compound; space group; functional; theoretical absorption onset energy minus bandgap [eV]; photon energy at which the direct absorption coefficient reaches 10 μm⁻¹ [eV]; α_dir(589 nm) [per μm]; maximum theoretical PV efficiency for a 0.5-micrometer-thick absorber (direct absorption only) [%]
AgBSe2; P-1; r2SCAN+rVV10 shifted to the HSE06 gap; 0.31; 2.79; 0.00; 12.9